First-principles data

r2SCAN run on Cu3 In1 Ni2 in P6/mmm finished: nearest neighbours (Cu–Cu) = 2.36 Å, nearest neighbours (Ni–Cu) = 2.46 Å, nearest neighbours (Ni–In) = 2.73 Å
r2SCAN+rVV10 run on Ca1 Sb2 Zr1 in R3m finished: nearest neighbours (Zr–Sb) = 2.92 Å, nearest neighbours (Ca–Sb) = 3.15 Å
r2SCAN run on Pd2 Si1 in P4/nmm finished: nearest neighbours (Pd–Si) = 2.31 Å
r2SCAN run on C1 Co2 Mn1 Sc1 in P4/mmm finished: nearest neighbours (Mn–C) = 1.93 Å, nearest neighbours (Co–C) = 1.95 Å, nearest neighbours (Sc–Co) = 2.74 Å
r2SCAN+U run on NiFePa2O8 in I-4 finished: nearest neighbours (Ni–O) = 1.87 Å, nearest neighbours (Fe–O) = 1.91 Å, nearest neighbours (Pa–O) = 2.22 Å
r2SCAN run on B1 Bi3 Ti5 in P6₃/mcm finished: nearest neighbours (Ti–B) = 2.28 Å, nearest neighbours (Ti–Ti) = 2.76 Å, nearest neighbours (Ti–Bi) = 2.84 Å
r2SCAN run on Al1 Fe3 Ga1 in R3̄m finished: nearest neighbours (Fe–Fe) = 2.49 Å, nearest neighbours (Fe–Al) = 2.51 Å, nearest neighbours (Fe–Ga) = 2.52 Å
r2SCAN+rVV10 run on Ce3 Dy1 K4 S8 in R3̄m finished: nearest neighbours (Dy–S) = 2.78 Å, nearest neighbours (Ce–S) = 2.86 Å, nearest neighbours (K–S) = 3.19 Å
r2SCAN run on Co1 Cr1 Ta1 Ti1 in F4̄3m finished: nearest neighbours (Ta–Cr) = 2.62 Å, nearest neighbours (Ti–Co) = 2.62 Å, nearest neighbours (Ti–Cr) = 2.62 Å
r2SCAN+U run on Fe1 Mg2 O4 in Fd3̄m finished: nearest neighbours (Fe–O) = 1.85 Å, nearest neighbours (Mg–O) = 2.06 Å
r2SCAN run on P2 Sn2 Ti5 in Cmce finished: nearest neighbours (Ti–P) = 2.46 Å, nearest neighbours (Ti–Sn) = 2.80 Å
r2SCAN+rVV10 run on Ce1 Dy3 Rb3 Se8 in R3̄m finished: nearest neighbours (Ce–Se) = 2.86 Å, nearest neighbours (Dy–Se) = 2.86 Å, nearest neighbours (Rb–Se) = 3.42 Å
r2SCAN+rVV10 run on C₁₂H₁₆N₂O₄S₂ in P2₁ finished: nearest neighbours (O–S) = 1.52 Å, nearest neighbours (C–S) = 1.68 Å
r2SCAN run on Ga5 Y3 in Cmcm finished: nearest neighbours (Ga–Ga) = 2.63 Å, nearest neighbours (Y–Ga) = 2.90 Å
r2SCAN run on Ag5 Ba2 Ga3 in P4̄m2 finished: nearest neighbours (Ag–Ga) = 2.66 Å, nearest neighbours (Ga–Ga) = 2.68 Å, nearest neighbours (Ag–Ag) = 2.80 Å, nearest neighbours (Ba–Ag) = 3.46 Å
r2SCAN+U run on F5 Na1 Pu1 in P1̄ finished: nearest neighbours (Pu–F) = 2.11 Å, nearest neighbours (Na–F) = 2.26 Å
r2SCAN run on LaAm3N4 in Cmmm finished: nearest neighbours (Am–N) = 2.45 Å, nearest neighbours (La–N) = 2.61 Å
r2SCAN run on Ag5 Ra2 S6 Yb1 in C2/m finished: nearest neighbours (Ag–S) = 2.40 Å, nearest neighbours (Yb–S) = 2.80 Å, nearest neighbours (Ra–S) = 3.25 Å
r2SCAN run on Cu1 Pd8 V2 in C2/m finished: nearest neighbours (V–Pd) = 2.64 Å, nearest neighbours (Pd–Cu) = 2.66 Å
r2SCAN+rVV10 run on C18H9F4N3O4 in P-1 finished: nearest neighbours (C–H) = 1.07 Å, nearest neighbours (N–N) = 1.13 Å, nearest neighbours (C–C) = 1.21 Å, nearest neighbours (C–O) = 1.21 Å, nearest neighbours (C–F) = 1.33 Å, nearest neighbours (C–N) = 1.39 Å
r2SCAN+U run on Fe1 O6 Po1 Sr1 in C2 finished: nearest neighbours (Fe–O) = 1.87 Å, nearest neighbours (Po–O) = 2.00 Å, nearest neighbours (Sr–O) = 2.54 Å
r2SCAN run on Pb2NpO5 in Immm finished: nearest neighbours (Np–O) = 2.05 Å, nearest neighbours (Pb–O) = 2.39 Å
r2SCAN+rVV10 run on C₁₃H₁₄N₂O₂ in P1̄ finished: nearest neighbours (C–H) = 1.08 Å, nearest neighbours (C–O) = 1.22 Å, nearest neighbours (C–N) = 1.34 Å, nearest neighbours (N–N) = 1.35 Å, nearest neighbours (C–C) = 1.38 Å
r2SCAN run on Ga1 Ni6 Pt1 in P6̄m2 finished: nearest neighbours (Ni–Ni) = 2.48 Å, nearest neighbours (Ni–Ga) = 2.53 Å, nearest neighbours (Ni–Pt) = 2.53 Å